Simulation summary

ωB97X-D3(BJ) predicts that gaseous Ru(CO)2(NH3) (name: amminedicarbonylruthenium) has a Hirshfeld charge on the Ru atom of 0.11 e, a least positive Hirshfeld charge on one carbonyl ligand of -0.19 e, a most positive Hirshfeld charge on one carbonyl ligand of -0.17 e and a Hirshfeld charge on the ammine ligand of 0.25 e.